Calculations on a Nb atom (bonded to 5 Cl, and to 3 Ir of the surface) of intact adsorbed NbCl5 on uncovered (111) face of iridium (surface coverage 0.98 nm⁻²) with RPBE ΔSCF on r2SCAN+rVV10 geometries (remark: its lab check passed, but had no case like this; its calibration, in a metal, may not carry over; less sure for a transition metal in a compound) yield a core-level Nb 3d5/2 binding energy (from the Fermi level, calibrated to one measured line) of 204.59 eV.